According to r2SCAN, a Ni_Co center (site 1 of 8) in NbVCo₂Ge₂ (space group Pm) (1-in-16 replacement) has a substitution energy of 0.6 eV. At the r2SCAN level, Li substituting for Cu in Y2CuTe (space group P21/m) (1 in 8) shows a substitution energy of 0.7 eV. At the r2SCAN level, Sb substituting for Te (site 3 of 4) in MgCd5S2Te4 (space group P3m1) (1 in 12) shows a substitution energy of 1.7 eV. At the PBEsol level, V substituting for Al in NiAl2O4 (space group I41/amd) (1 in 8) (remark: doubtful) shows a substitution energy of 1.6 eV.